Simulation summary

- interface formed by the (0001) surface of hcp ruthenium and the (111) surface of fcc iridium, the lowest in energy of 3 small samples, listed from the bottom up, strained by up to 0.3%, close-packed rows parallel, with about 25% of the atoms exchanged at random between the two interfacial planes: DFT (r2SCAN) (remark: the mixing is imposed, and needn't be stable) σ_Bader(Ru, bottom) 3.4 e/nm², Bader charge per area on the upper Ir (positive = electron loss) -3.4 e/nm²
- hcp Ru(0001) / L12 Al3Zr(111) junction, stack order bottom → top, 13:3 coincidence-lattice match, strained by at most 1.3%, twist angle 16° between consecutive crystals' close-packed rows: DFT (r2SCAN) (remark: an idealized interface) σ_Bader(Ru, bottom) -9.1 e/nm², net Bader charge per area of the upper Al3Zr 9.1 e/nm²
- hcp-Ru(0001)/B1-ZrN(001)/hcp-Ru(0001) trilayer with a spacer 4 atomic planes thick, bottom-up layer order, 5:3:5 surface meshes in the common cell, largest strain 1.4%, in-plane misorientation of close-packed rows 14° between layers 1 and 2 and 14° between layers 2 and 3: DFT (r2SCAN) (remark: an idealized interface) σ_Bader(Ru, bottom) -2.8 e/nm², net Bader charge of the ZrN normalised by interface area 5.5 e/nm², Bader charge per area on the upper Ru (positive = electron loss) -2.8 e/nm²
- hcp Ru(0001) / B20 PtAl(001) junction, stack order bottom → top, 15:4 coincidence-lattice match, strained by at most 1%, twist angle 7° between consecutive crystals' close-packed rows: DFT (r2SCAN) (remark: an idealized interface) σ_Bader(Ru, bottom) -1.9 e/nm², net Bader charge per area of the upper PtAl 1.9 e/nm²
- hcp Ru(0001)/CsCl-type RuAl(110) interface, layers bottom-up, 10:5 surface cells, max. strain 2.5%, close-packed directions parallel: DFT (r2SCAN) (remark: an idealized interface) σ_Bader(Ru, bottom) -3.1 e/nm², net Bader charge per area of the upper RuAl 3.1 e/nm²
- hcp Ru(0001) / 12 atomic planes of O-terminated rutile RuO2(100) / hcp Ru(0001) junction, ordered bottom → top, 12:5:12 lateral supercell, strained ≤3%, close-packed directions in parallel: DFT (r2SCAN) (remark: an idealized interface; a layer is distorted or partly rebuilt; a lower structure may exist) σ_Bader(Ru, bottom) 3.5 e/nm², net Bader charge of the RuO2 normalised by interface area -7.2 e/nm², Bader charge per area on the upper Ru (positive = electron loss) 3.7 e/nm²